compound & space group & system & method & result \\
\hline
Mg2Cd2STe3 & Cm & -2.4% biaxial strain in the (001) plane & r²SCAN & distance from sulfur to the furthest atom in its first coordination sphere 2.591 Å; perpendicular strain ε⊥ along the (001) normal 2.888 % \\
monoclinic NiGa2S4 & C2/m & -3% uniaxial strain along [010] & rVV10 & distance from sulfur to the furthest atom in its first coordination sphere 2.420 Å; mean transverse strain ε_trans 0.692 % \\
orthorhombic Mg3SSe2 & Immm & at 10 GPa & r²SCAN & distance from sulfur to the furthest atom in its first coordination sphere 2.591 Å; volumetric change -10.60 % \\
Ag2Al2Se2TeS & P1 & - & r²SCAN & distance from sulfur to the furthest atom in its first coordination sphere 2.572 Å \\
monoclinic K2CaSn2S4 & C2/m & +3.6% biaxial strain in the (100) plane & GGA-PBEsol & distance from sulfur to the furthest atom in its first coordination sphere 2.808 Å; perpendicular strain ε⊥ along the (100) normal -4.746 % \\
orthorhombic SrCa2SSe2 & Immm & - & r²SCAN & distance from sulfur to the furthest atom in its first coordination sphere 2.987 Å \\
monoclinic Sr2Hf3S8 & C2/m & at 6 GPa & r²SCAN & distance from sulfur to the furthest atom in its first coordination sphere 2.889 Å; volumetric change -8.649 % \\
orthorhombic ordered PtSe0.5S0.5 & Fmmm & -2.25% uniaxial strain along [100] & HSE & distance from sulfur to the furthest atom in its first coordination sphere 2.357 Å; mean transverse strain ε_trans 0.481 % \\
monoclinic Ag2In2SeS3 & C2 & +1% biaxial strain in the (001) plane & HSE & distance from sulfur to the furthest atom in its first coordination sphere 2.597 Å; perpendicular strain ε⊥ along the (001) normal -1.208 % \\
LaYTl2S4 & P2/m & +0.8% biaxial strain in the (001) plane & r²SCAN & distance from sulfur to the furthest atom in its first coordination sphere 3.333 Å; perpendicular strain ε⊥ along the (001) normal -0.666 % \\
Cs2P2SO5 & Imm2 & -1% biaxial strain in the (001) plane & r²SCAN & distance from sulfur to the furthest atom in its first coordination sphere 2.137 Å; perpendicular strain ε⊥ along the (001) normal 0.814 % \\
monoclinic ordered Hf0.2Ti0.8S2 & C2/m & +0.8% biaxial strain in the (001) plane & r2SCAN+rVV10 & distance from sulfur to the furthest atom in its first coordination sphere 2.527 Å; perpendicular strain ε⊥ along the (001) normal -0.526 % \\
W2MoS6 & Cm & +1.2% biaxial strain in the (001) plane & r2SCAN+D3(BJ) & distance from sulfur to the furthest atom in its first coordination sphere 2.412 Å; perpendicular strain ε⊥ along the (001) normal -0.344 % \\
Mg2OS & Pmmn & +0.8% biaxial strain in the (001) plane & r²SCAN & distance from sulfur to the furthest atom in its first coordination sphere 2.810 Å; perpendicular strain ε⊥ along the (001) normal -0.498 % \\
ottemannite (Sn2S3) & Pnma & - & HSE & distance from sulfur to the furthest atom in its first coordination sphere 2.688 Å \\
α-CdSO4 & - & at 8 GPa & r²SCAN & distance from sulfur to the furthest atom in its first coordination sphere 1.471 Å; volumetric change -8.178 % \\
enargite-type Cu3PS4 & - & -0.8% biaxial strain in the (001) plane & r²SCAN & distance from sulfur to the furthest atom in its first coordination sphere 2.310 Å; perpendicular strain ε⊥ along the (001) normal 0.468 % \\
MnP-type VS & - & - & GGA-PBEsol & distance from sulfur to the furthest atom in its first coordination sphere 2.469 Å \\
Cu2SnS3 & Imm2 & -2% biaxial strain in the (001) plane & r²SCAN & distance from sulfur to the furthest atom in its first coordination sphere 2.503 Å; perpendicular strain ε⊥ along the (001) normal 2.530 % \\
triclinic SO2 & P1 & at 1 GPa & HSE06+D3 & distance from sulfur to the furthest atom in its first coordination sphere 1.428 Å; volumetric change -11.85 % \\
monoclinic K2ThCu2S4 & C2/m & at 4.5 GPa & HSE & distance from sulfur to the furthest atom in its first coordination sphere 2.387 Å; volumetric change -8.743 % \\
orthorhombic ordered InTe0.5S0.5 & Pmn2_1 & -1% uniaxial strain along [001] & r²SCAN & distance from sulfur to the furthest atom in its first coordination sphere 2.601 Å; mean transverse strain ε_trans 0.774 % \\
orthorhombic RbKAu2SeS & Amm2 & +0.5% biaxial strain in the (001) plane & r²SCAN & distance from sulfur to the furthest atom in its first coordination sphere 2.319 Å; perpendicular strain ε⊥ along the (001) normal -0.346 % \\
monoclinic Sb4O2S2TeSe & Cm & +1% uniaxial strain along [010] & r2SCAN+D3(BJ) & distance from sulfur to the furthest atom in its first coordination sphere 2.434 Å; mean transverse strain ε_trans -0.177 % \\